Computed values

Task: estimate the PET-OMat-S (machine-learned potential) result for rhombohedral Sc3GaAlN5 (R3m, No. 160) (uniaxial [0001] strain of +3%).
Answer: elastic strain energy 9.267 meV atom⁻¹ and uniaxial stress σ (positive in tension) 7.581 GPa

Q: What does PET-OMat-S (machine-learned potential) give for ferroelectric orthorhombic zirconia (+1% biaxial strain parallel to (010), zero out-of-plane strain)?
A: The elastic strain energy is 2.960 meV atom⁻¹ and the mean in-plane normal stress in the tension-positive convention is 3.919 GPa.

Q: What does PBEsol give for ferroelectric lithium niobate (R3c, No. 161) (+1.2% shear deformation between [0001] and [1-100])?
A: The elastic strain energy is 0.275 meV atom⁻¹ and the shear stress is 0.697 GPa.

Q: What does Tersoff (force field) give for α-quartz silica (P3_221, No. 154) (uniaxial [0001] strain of +1%)?
A: The elastic strain energy is 0.293 meV atom⁻¹ and the uniaxial stress σ (positive in tension) is 0.686 GPa.

Task: estimate the optB88-vdW result for rhombohedral AuSiAs (R3m, No. 160) (uniaxial [11-20] strain of +1.5%).
Answer: elastic strain energy 1.457 meV atom⁻¹ and uniaxial stress σ (positive in tension) 1.313 GPa

Q: What does CHGNet 0.3.0 (machine-learned potential) give for Mg2SeTe (P3m1) (-1.5% biaxial strain in the (0001) plane)?
A: The elastic strain energy is 1.484 meV atom⁻¹ and the mean in-plane normal stress in the tension-positive convention is -0.536 GPa.

Q: What does PET-MAD-S 1.6+D3(BJ) (machine-learned potential) give for monoclinic Sn2HfGeN4 (Cm, No. 8) (uniaxial [010] strain of +2%)?
A: The elastic strain energy is 3.439 meV atom⁻¹ and the uniaxial stress σ (positive in tension) is 3.612 GPa.

Q: What does PET-OMat-S (machine-learned potential) give for high-temperature Ru2Ge3 (under biaxial strain of +1.5% in the (001) plane)?
A: The elastic strain energy is 7.211 meV atom⁻¹ and the mean in-plane normal stress in the tension-positive convention is 4.827 GPa.

Task: estimate the HSE06 result for rhombohedral Hg5Se2Te3 (R3m, No. 160) (uniaxial [1-100] strain of +0.75%).
Answer: elastic strain energy 0.241 meV atom⁻¹ and uniaxial stress σ (positive in tension) 0.332 GPa

Task: estimate the MACE-MPA-0 (machine-learned potential) result for orthorhombic In5GaP4Sb2 (C222, No. 21) (uniaxial [010] strain of +0.5%).
Answer: elastic strain energy 0.082 meV atom⁻¹ and uniaxial stress σ (positive in tension) 0.192 GPa

Q: What does r2SCAN+D4 give for cubic LaInF6 (Fm-3m, No. 225) (under biaxial strain of +2% in the (001) plane)?
A: The elastic strain energy is 10.30 meV atom⁻¹ and the mean in-plane normal stress in the tension-positive convention is 3.677 GPa.

Q: What does MACE-MPA-0+D3(BJ) (machine-learned potential) give for orthorhombic Ca3GeO (Imma, No. 74) (under biaxial strain of +0.75% in the (001) plane)?
A: The elastic strain energy is 0.995 meV atom⁻¹ and the mean in-plane normal stress in the tension-positive convention is 0.997 GPa.

Q: What does r²SCAN give for rhombohedral Mg5ZnO6 (R32, No. 155) (under biaxial strain of +0.5% in the (0001) plane)?
A: The elastic strain energy is 0.391 meV atom⁻¹ and the mean in-plane normal stress in the tension-positive convention is 1.304 GPa.

Q: What does PET-OMat-S (machine-learned potential) give for Sn2CGe (P63mc) (-3.6% biaxial strain in the (10-10) plane)?
A: The elastic strain energy is 22.34 meV atom⁻¹ and the mean in-plane normal stress in the tension-positive convention is -4.446 GPa.

Q: What does rev-vdW-DF2 give for tetragonal KGaSnS4 (I-4, No. 82) (under biaxial strain of -0.75% in the (001) plane)?
A: The elastic strain energy is 0.401 meV atom⁻¹ and the mean in-plane normal stress in the tension-positive convention is -0.303 GPa.

Q: What does rVV10 give for trigonal Sn2GeSSe5 (P3m1, No. 156) (+1.8% shear deformation between [11-20] and [1-100])?
A: The elastic strain energy is 0.698 meV atom⁻¹ and the shear stress is 0.488 GPa.

Q: What does PBEsol give for tetragonal GaB2N2P (I-4m2, No. 119) (under biaxial strain of +2.4% in the (001) plane)?
A: The elastic strain energy is 12.77 meV atom⁻¹ and the mean in-plane normal stress in the tension-positive convention is 8.807 GPa.

Task: estimate the PET-MAD-S 1.6 (machine-learned potential) result for Al3PAs2 (I-4m2) (-2% biaxial strain in the (001) plane).
Answer: elastic strain energy 6.399 meV atom⁻¹ and mean in-plane normal stress in the tension-positive convention -2.379 GPa

Task: estimate the PET-MAD-S 1.6+D3(BJ) (machine-learned potential) result for tetragonal CsPb2F5 (I4/mmm, No. 139) (uniaxial [100] strain of -0.8%).
Answer: elastic strain energy 0.297 meV atom⁻¹ and uniaxial stress σ (positive in tension) -0.602 GPa

Task: estimate the r²SCAN result for In3GaAs3Sb (Pm) (+1.5% uniaxial strain along [001]).
Answer: elastic strain energy 1.591 meV atom⁻¹ and uniaxial stress σ (positive in tension) 1.192 GPa

Q: What does PET-MAD-S 1.6 (machine-learned potential) give for cubic Fe2GaV (Fm-3m, No. 225) (under biaxial strain of -1.5% in the (001) plane)?
A: The elastic strain energy is 7.832 meV atom⁻¹ and the mean in-plane normal stress in the tension-positive convention is -7.480 GPa.

Task: estimate the r²SCAN result for rock-salt cadmium sulfide (Fm-3m, No. 225) (+3% biaxial strain parallel to (111), zero out-of-plane strain).
Answer: elastic strain energy 18.69 meV atom⁻¹ and mean in-plane normal stress in the tension-positive convention 4.979 GPa

Task: estimate the LDA result for CaCuTeF (P4/nmm) (-0.75% biaxial strain in the (001) plane).
Answer: elastic strain energy 0.629 meV atom⁻¹ and mean in-plane normal stress in the tension-positive convention -0.777 GPa

Task: estimate the PBEsol result for PbTiO3 (P21/m) (-3% biaxial strain in the (100) plane).
Answer: elastic strain energy 5.779 meV atom⁻¹ and mean in-plane normal stress in the tension-positive convention -1.962 GPa